compound  symmetry  system  method  result
Nb2CSi  Pmm2, No. 25  -  HSE  average DOS within approximately ±0.2 eV of the Fermi level 0.257 states/eV per atom; ⟨vF⟩ 3.022 10⁵ m/s; polycrystalline shear modulus in the Voigt-Reuss-Hill approximation 75.04 GPa; aggregate Young's modulus Y (VRH) 200.2 GPa; Poisson's ratio (Voigt–Reuss–Hill average) 0.334; polycrystalline longitudinal sound velocity 6.768 km s⁻¹
FeLaBaO4  I4mm, No. 107  -  GGA-PBEsol  average DOS within approximately ±0.2 eV of the Fermi level 0.297 states/eV per atom; spin polarization near EF -70.90 %; max. atomic spin moment ms 2.742 Bohr magnetons
BaAgZnAs2  I-4m2  on the lattice of BaCuZnAs2  GGA-PBEsol  average DOS within approximately ±0.2 eV of the Fermi level 0.342 states/eV per atom; polarization-averaged intraband plasma energy 4.104 eV; unscreened plasma energy in the basal plane 3.690 eV; intraband plasma frequency ωp (E ∥ c) 4.825 eV; (ρλ)_avg over directions 19.13 10⁻¹⁶ Ω m²; ab-plane ρ × λ 21.70 10⁻¹⁶ Ω m²
SnHgPbMgTe4  P2/m, No. 10  -  optB88-vdW  average DOS within approximately ±0.2 eV of the Fermi level 0.239 states/eV per atom
Al5CuAg4  P4/mmm, No. 123  -  MS-PBEl  average DOS within approximately ±0.2 eV of the Fermi level 0.369 states/eV per atom
BaPdCuGa  R3m  -  r²SCAN  average DOS within approximately ±0.2 eV of the Fermi level 0.599 states/eV per atom; ⟨vF⟩ 5.306 10⁵ m/s; polarization-averaged intraband plasma energy 5.294 eV; unscreened plasma energy in the basal plane 6.289 eV; (ρλ)_avg over directions 12.35 10⁻¹⁶ Ω m²; ab-plane ρ × λ 9.200 10⁻¹⁶ Ω m²
Cu3Ni  Cmmm, No. 65  -  HISS  average DOS within approximately ±0.2 eV of the Fermi level 0.275 states/eV per atom; ⟨vF⟩ 8.769 10⁵ m/s
A15 V3Au  Pm-3n  on the lattice of V3Ga  optB88-vdW  average DOS within approximately ±0.2 eV of the Fermi level 1.682 states/eV per atom; spin polarization near EF 1.20 %; max. atomic spin moment ms 0.097 Bohr magnetons
VPt2Ga  Fm-3m  on the lattice of VNi2Ga  GGA-PBEsol  average DOS within approximately ±0.2 eV of the Fermi level 1.094 states/eV per atom; ⟨vF⟩ 2.960 10⁵ m/s; spin polarization near EF 19.70 %; max. atomic spin moment ms 0.837 Bohr magnetons
Sr2CuZn  R3m  -  DFT-LDA  average DOS within approximately ±0.2 eV of the Fermi level 0.661 states/eV per atom; ⟨vF⟩ 5.064 10⁵ m/s
Pb2Zn2BiSbF2  P4mm  -  DFT-LDA  average DOS within approximately ±0.2 eV of the Fermi level 0.185 states/eV per atom
TiF  R-3m  -2% biaxial strain in the (0001) plane  HSE06+D3(BJ)  average DOS within approximately ±0.2 eV of the Fermi level 0.238 states/eV per atom; ⟨vF⟩ 1.705 10⁵ m/s; elastic strain energy 10.27 meV per atom; mean in-plane stress σ∥ (positive = tensile) -6.803 GPa